1. (010)-oriented β-Ga₂O₃ with a hydroxylated surface (terminal OH: 5.8 × 10¹⁴ cm⁻², bridging OH: 5.8 × 10¹⁴ cm⁻²), surface Ga atom (bonded to 5 O, and to F of the adsorbate; 1.9 Å below the adsorbate-free surface's top heavy atom; Ga-O 1.88 to 2.12 Å, Ga-adsorbate F 2.06 Å) beside intact adsorbed MoF6, 0.73 nm⁻² coverage: r2SCAN ΔSCF on r2SCAN+rVV10 geometries (remark: its lab check passed, but had no case like this; its calibration, in a metal, may not carry over; at best metastable, as a reacted form is lower; a bond of the surface opens) binding energy Eb of the gallium 2p3/2 level with respect to the vacuum level of the surface without adsorbates (calibrated to one measured line) 1123.07 eV
2. amorphous HfO2 with 6.7 F per nm², Ga atom (bonded to 3 C, and to O of the surface) of intact adsorbed GaMe3, coverage 0.84 per nm²: PBEsol ΔSCF on r2SCAN+rVV10 geometries (remark: its lab check passed, but had no case like this; one small patch, and a learned potential made the glass; the surface is metastable, as it has a lower form; its calibration, in a metal, may not carry over) binding energy Eb of the gallium 2p3/2 level with respect to the vacuum level of the surface without adsorbates (calibrated to one measured line) 1122.23 eV